{"formula": "α-Al₂O₃", "case": "Si(Al)-V(O), in its lowest form at each charge", "xc": "HSE06", "remark": "not checked against measurements", "relaxation volume (charge -1, Fermi level at the valence band top) [Å³]": 7.4, "relaxation volume (charge -1, Fermi level at the conduction band bottom) [Å³]": -0.8, "slope of the formation energy with tensile biaxial strain in the (001) plane (charge -1, Fermi level at the valence band top) [meV/%]": -241, "slope of the formation energy with tensile strain under uniaxial stress along [100] (charge -1, Fermi level at the valence band top, minimum over orientations) [meV/%]": -215, "slope of the formation energy with tensile strain under uniaxial stress along [100] (charge -1, Fermi level at the valence band top, maximum over orientations) [meV/%]": 38}
{"formula": "clean Si(001)-(2×1) apart from the reaction site", "case": "reaction SiH2Cl* → SiH2* + Cl* (decomposition of an adsorbed fragment; the group's Cl moves to a surface Si atom that is three or more bonds from its site, and its Si atom bonds to a surface Si atom that is two bonds from its site) at the two atoms of one dimer (Ge-SiH2Cl and Ge-Cl), 2.36 nm² cell", "xc": "transition-state theory on RPBE//r2SCAN+rVV10", "remark": "r2SCAN+rVV10 missed its lab check on barriers; a state with two lone dangling bonds may have a lower, spin-polarized form", "log10 of the rate constant of crossing the barrier in s⁻¹ (400 °C)": 5.8, "log10 of the rate constant of crossing the barrier in s⁻¹ (600 °C)": 7.2, "log10 of the rate constant of crossing the barrier in s⁻¹ (800 °C)": 8.1, "log10 of the rate constant of crossing the barrier in s⁻¹ (1000 °C)": 8.7}
{"formula": "the aqueous equilibrium [Co(H2O)6]²⁺ + CHO2⁻ ⇌ [Co(CHO2)(H2O)5]⁺ + H2O", "case": "ligand, in any protonation state: formate", "xc": "ωB97M-V/SMD//B3LYP-D4 with no outer waters", "remark": "this method missed its lab check; the method's mean absolute error on like measurements is 8.1 log units", "log10 of the binding constant at 25 °C": 6.2, "standard Gibbs energy of reaction at 25 °C [kJ/mol]": -35.5}
{"formula": "Mo(110)/wz-Al₀.₆₇Sc₀.₃₃N(0001)/Mo(110) heterostructure under short-circuit conditions", "case": "8 cation planes thick, ordered alloy with zigzag chains of the rarer cation, bcc Mo strained to fit the film, abrupt single-domain model", "xc": "TASK on r2SCAN+rVV10 geometries", "remark": "the same calculation in r2SCAN+rVV10 missed its lab check; includes any change in the interface's bonding", "change in the electron barrier on polarization switching (pointing away from the electrode minus toward it) [eV]": -0.40}
{"formula": "bare amorphous InGaZnO4", "case": "recoil ejection of O from the surface, kick along the outward normal to the O atom, which has 1 O-In and 1 O-Ga bonds to the surface and is outermost, 1.16 nm² cell at 0 K", "xc": "RPBE on r2SCAN geometries", "remark": "not checked against measurements; a learned potential made the glass", "frozen-atom removal energy (to take neutral O far away with every atom frozen) [eV]": 5.13}
{"formula": "polar orthorhombic (Pca21) HfO2 with Ce on 6.25% of the cation sites", "case": "(001) film at +1% biaxial strain, one quasi-random Hf30Ce2O64 cell", "xc": "HSE06 on r2SCAN+rVV10 geometries", "remark": "not checked against measurements", "computed band gap (counting any defect levels) [eV]": 3.94}
{"formula": "reaction Ru(C6H6)(chd)(g) + 3 [Al(N(CH3)2)3]2(g) → RuAl6(s) + chd(g) + C6H6(g) + 17/2 HN(CH3)2(g) + 19/2 CH3NCH2(g) + 1/2 H2(g)", "case": "chd: 1,3-cyclohexadiene", "xc": "ωB97M(2) with measured sublimation enthalpies and rev-vdW-DF2's formation energy of the solid", "remark": "the same calculation in ωB97M-V missed its lab check", "reaction enthalpy at 298 K [eV]": 19.89}
{"formula": "Ru(0001), with a quarter layer of O in hcp hollows (2×2)", "case": "surface Ru atom (bonded to O and 9 Ru, and to F of the adsorbate; 1.2 Å below the adsorbate-free surface's top heavy atom; one of 3 alike) beside reacted SF4 (split into F3S (on Ru) and F (on Ru)), coverage 0.99 per nm²", "xc": "RPBE ΔSCF on r2SCAN+rVV10 geometries", "remark": "its lab check passed, but had no case like this; other products may be lower", "core-level Ru 3d5/2 binding energy (from the Fermi level, calibrated to one measured line) [eV]": 280.20, "core-level Ru 3d5/2 binding-energy shift (relative to the substrate's own line) [eV]": 0.20}
{"formula": "Ge-doped ZnO (P63mc, 1.39% of Zn sites substituted, 5.9×10²⁰ cm⁻³)", "case": "periodic array of neutral dopants, at the undoped r2SCAN lattice, no spin-orbit coupling", "xc": "TASK on r2SCAN geometries", "remark": "the same calculation in HSE06 missed its lab check", "optical effective mass along c (undoped host with as many electrons in rigid bands) [m_e]": 0.447, "optical effective mass perpendicular to c (undoped host with as many electrons in rigid bands) [m_e]": 0.467}
{"formula": "5-layer stack of MoS2 in AbA BcB CaC AbA CaC stacking", "case": "sites lettered from the bottom, anions in capitals", "xc": "HSE06 on r2SCAN+rVV10 geometries", "remark": "not checked against measurements", "mean electrostatic potential at layer 2's atoms minus layer 1's (from the bottom) [mV]": -43.3, "mean electrostatic potential at layer 3's atoms minus layer 2's (from the bottom) [mV]": -51.4, "mean electrostatic potential at layer 4's atoms minus layer 3's (from the bottom) [mV]": -50.8, "mean electrostatic potential at layer 5's atoms minus layer 4's (from the bottom) [mV]": 42.3}
{"formula": "Cu(111)/wz-GaN(0001)/Cu(111) heterostructure under short-circuit conditions", "case": "8 cation planes thick, fcc Cu strained to fit the film, abrupt single-domain model, planes counted from the interface that the polarization points away from", "xc": "r2SCAN+rVV10", "remark": "not checked against measurements", "mean cation Bader charge in cation plane 7 [e]": 1.61, "mean cation Bader charge in cation plane 8 [e]": 1.32}
{"formula": "SrPb", "sg": "Cmcm", "case": "r2SCAN structure, axes c < a < b", "xc": "HSE06 + Boltzmann transport with a constant mean free path", "remark": "the same calculation in r2SCAN missed its lab check; so anisotropic that a polycrystal's value can lie far from the mean", "apparent carrier density from the size of the mean Hall coefficient at 295 K [×10²² cm⁻³]": 0.602, "Hall mobility at 295 K per nm of mean free path [cm²/(V s)]": 2.73}
{"formula": "Al₃Sc", "sg": "Pm-3m", "case": "freestanding 3.06 nm (100) film, 15 atomic layers, both faces Al-terminated", "xc": "r2SCAN", "density of states at the Fermi level [states/(eV atom)]": 0.282}
{"formula": "clean m-HfO₂(001)", "case": "etch step CH3Cl(g) → CH3 (on 1 O) + Cl (on 2 Hf) (CH3Cl breaking its C-Cl bond), 1.06 nm² cell", "xc": "transition-state theory on RPBE//r2SCAN+rVV10", "remark": "not checked against measurements; the surface is metastable, as it has a lower form", "log10 of the rate of crossing the barrier in s⁻¹ (from the gas at 1 Torr, per free site, 250 °C)": -14.8, "log10 of the rate of crossing the barrier in s⁻¹ (from the gas at 1 Torr, per free site, 600 °C)": -7.9}
{"formula": "monoclinic ZrO₂, space group P21/c, doped with barium (3.12% of cation sites) and containing 1.56% compensating oxygen vacancies", "case": "stress-free, one quasi-random Zr31BaO63 cell", "xc": "LDA", "mean static permittivity (at fixed strain)": 19.8, "lowest principal static permittivity (at fixed strain)": 16.3, "middle principal static permittivity (at fixed strain)": 21.0, "highest principal static permittivity (at fixed strain)": 22.1}
{"formula": "NiSi", "sg": "Pnma", "case": "interstitial ruthenium (Ruᵢ) diffusion, axes b < a < c", "xc": "RPBE on r2SCAN geometries", "remark": "not checked against measurements", "migration barrier (along [010]) [eV]": 2.72, "upper bound on the migration barrier (within the (001) plane) [eV]": 3.18, "upper bound on the migration barrier (in all three dimensions) [eV]": 3.18, "solution energy at the highest saddle (against bulk Ru) [eV]": 3.21, "energy of the true interstitial above the lowest form, where it takes a host atom's site [eV]": 1.85, "migration barrier as a true interstitial, never resting on a host atom's site [eV]": 1.72}